Computed values

Calculations on AlIrF₆ (space group R3̄, No. 148) with r²SCAN yield a formation energy of -2.67 eV per atom. Calculations on Cu₂HgSnS₃Te (space group Cm, No. 8) with r²SCAN yield a density of states within about 0.4 eV of the Fermi level of 0.125 states/eV per atom and a highest zone-centre vibration of the computed cell of 321.9 cm⁻¹. Calculations on SnGeSi (space group Imm2) with SevenNet-l3i5 (machine-learned potential) (remark: without LO-TO splitting) yield a highest zone-center phonon frequency of 437 cm⁻¹. With r2SCAN0, we obtain for alpha-zinc pyrovanadate (uniaxial strain ε = -1% along [001]) a theoretical smallest direct gap of 5.394 eV, an energy relative to the unstrained cell of 0.515 meV/atom and a uniaxial stress, positive in tension of -1.261 GPa. With r2SCAN+D3(BJ)-ATM, we obtain for ScCu2YO4 (space group P-3m1) a formation energy of -2.57 eV per atom. With LDA, we obtain for MgGeO₂ (space group P6₃mc, No. 186) a formation energy of -1.92 eV per atom. With r²SCAN, we obtain for Zr₆AuP₂ (space group P6̄2m, No. 189) a density of 7.558 g/cm³, a mean distance to the nearest neighbour of 2.788 Å, a lattice constant a of 7.409 Å, a lattice constant c of 3.727 Å and a mean distance from the Au site to its 6 nearest neighbours of 2.721 Å. With HSE06, we obtain for Mg2Cu2Al (space group Immm) a theoretical band gap of 0.00 eV. Calculations on LaRhAs (space group I4₁md, No. 109) with HSE06 yield a lowest optical phonon at the zone centre (negative if imaginary) of 67.20 cm⁻¹. With M06-SX, we obtain for BeCN₂ (space group I4̄m2, No. 119) a theoretical smallest direct gap of 5.871 eV. With PBEsol, we obtain for ZrCoZnIn (space group F-43m) (remark: without LO-TO splitting) a highest zone-center phonon frequency of 215 cm⁻¹. With SOGGA, we obtain for YSi2 (space group P6/mmm) (remark: without LO-TO splitting) a highest zone-center phonon frequency of 429 cm⁻¹.